Computed values

crystal  case  method  remark  length of the shortest aluminum–aluminum bond [Å]  longest Al–Al bond length [Å]  Al(surface)-Hf(adsorbate) bond distance [Å]
bare (111)-oriented aluminum surface  surface Al atom (bonded to 9 Al, and to Hf of the adsorbate; 0.1 Å below the adsorbate-free surface's top heavy atom; one of 3 alike) beside the adsorbed product of the step Hf(NMe2)4 → Hf(NMe2)3* + NMe2*, coverage 0.91 per nm²  r2SCAN+rVV10  the product may have lower forms  2.77  2.95  2.97